First-principles data

At the HSE06 (relaxed in HSE06) level, H interstitial in amorphous In-Ga-Zn-O (In:Ga:Zn = 2:2:1) (model 1 (168 atoms/cell)) (remark: a learned potential made the glass; not checked against measurements; the RPA puts such levels lower in energy) shows a transition level below conduction band (+1/-1, between each charge's most stable site, counting only the hydride at -1) of -0.93 eV and a transition level below conduction band (+1/-1, between each charge's most stable site) of -0.75 eV.
At the rev-vdW-DF2 level, an adatom of Br on free-standing monolayer h-BN (remark: the conduction band edge is a weakly bound state; such values missed their lab check) shows a transition level below conduction band (0/-1) of 2.51 eV.